Simulation summary

m-ZrO$_2$ (100) slab in vacuum (P21/c, 12 cation layers), no adsorbates
functional: r2SCAN+rVV10
remark: not checked against measurements
surface excess stress parallel to the cell edge of length 5.23 Å (positive values indicate tension): 0.66 N/m
surface stress f$_⊥$ (perpendicular to the 5.23 Å cell edge, positive for tension): -0.63 N/m
magnitude of the surface stress f$_{xy}$ (x along the 5.23 Å cell edge): 0.00 N/m